DFT results

When the reaction Ti* + SiBr4(g) → [1 Si in Ti's place]* + TiBr4(g) at a top Ti atom (originally bonded to 5 O) on pristine rutile TiO₂(110) (1.15 nm² cell) is calculated with rev-vdW-DF2//r2SCAN+rVV10 (remark: not checked against measurements; sensitive to the slab's thickness), the reaction energy for the conversion step is -0.55 eV.